Calculated properties

At the r2SCAN+rVV10 level, Sb$_2$I$_2$F$_{11}$ (C2) shows a number of 5s electrons per antimony atom in filled states of 0.6, a mean energy of the filled antimony 5s states measured from the Fermi level of -9.41 eV, a number of 5p electrons per antimony atom in filled states of 0.8, a mean energy of the filled antimony 5p states measured from the Fermi level of -6.07 eV, a number of 5p electrons per iodine atom in filled states of 4.4 and a mean energy of the filled iodine 5p states measured from the Fermi level of -2.16 eV.